Computed values

[r2SCAN-D4//PBE0-D3(BJ)] gas-phase reaction Rh(iPr-amd)(chd) + H2 → RhH(chd) + HiPr-amd, chd: 1,3-cyclohexadiene, iPr-amd: N,N'-diisopropylacetamidinato (remark: not checked against measurements; the saddle lies below the separated products; oxidative addition wasn't searched): ΔH‡ (298 K), one step, relative to separated reactants = 42.5 kJ mol⁻¹